Calculated properties

Calculations on C bound to the Ir vacancy in Ir1 O2 (space group P4₂/mnm) (C adjacent to 3 O) with DFT (r2SCAN) (remark: not checked against measurements) yield a binding energy of interstitial C to the vacancy (positive if they attract, without zero-point energy) of 5.37 eV and a binding energy of interstitial C to the vacancy (positive if they attract, with zero-point energy) of 5.34 eV.